compound	symmetry	method	result
monoclinic K3ScU2Se6 (potassium scandium uranium selenide)	#12	r2SCAN+rVV10	hole mass (along b) 1.4 m_e; hole mass (along a) 1.4 m_e
monoclinic La2CoNi intermetallic	#11	r2SCAN	volume 23.8 Å³ per atom
hexagonal ScZrAu2Ga2 intermetallic	#187	r2SCAN	states at the Fermi level 0.63 per eV per atom
rhombohedral Ca3Ta3WN8 (calcium tantalum tungsten nitride)	#166	r2SCAN	nearest neighbours (W–N) 2.10 Å; nearest neighbours (Ta–N) 2.13 Å; nearest neighbours (Ca–N) 2.40 Å
orthorhombic RhTi6N4 (rhodium titanium nitride)	#63	r2SCAN	reflectance (450 nm) 48 %; reflectance (550 nm) 53 %; reflectance (633 nm) 58 %; reflectance (650 nm) 60 %
tetragonal Zr2AuGa intermetallic	#123	r2SCAN	unscreened plasma energy of free electrons 4.95 eV; least unscreened plasma energy over polarisations 3.43 eV; lowest plasmon 14.14 eV; plasmonic quality −ε1/ε2 at 633 nm 0.01; sunlight absorbed by an opaque piece 42 %; daylight through a 10 nm film 25 %
Sr4FeMoO8	C2/m	r2SCAN+U	mean electron effective mass 1.30 electron masses
orthorhombic Sr4Pt3Ge (strontium platinum germanide)	#25	r2SCAN	nearest neighbours (Pt–Ge) 2.48 Å; nearest neighbours (Pt–Pt) 2.75 Å; nearest neighbours (Sr–Pt) 3.07 Å
Ca3Mg7Ag4	C2/m	r2SCAN	states at the Fermi level 0.47 per eV per atom
triclinic C14H26MgO20S2	#2	r2SCAN+rVV10	computed least direct gap 3.19 eV
orthorhombic NbW3Te6Se2	#25	r2SCAN+rVV10	permittivity at 633 nm (ε1) 19; permittivity at 633 nm (ε2) 9.5
orthorhombic MnAs2 (manganese arsenide)	#58	r2SCAN	shear modulus 48.3 GPa; Young's modulus 118 GPa; Poisson ratio 0.22; density 6.13 g/cm³; hydrostatic bulk modulus 66.6 GPa; universal anisotropy index 1.3